[optB88-vdW] ordered TiZnIn0.5Ga0.5 [P-6m2] (remark: doubtful: it includes the strain energy of another functional's geometry): formation enthalpy = -0.2 eV/atom
[SCAN+rVV10] Al2CaGeO8Si [P3]: mean atomic volume = 13 Å3/atom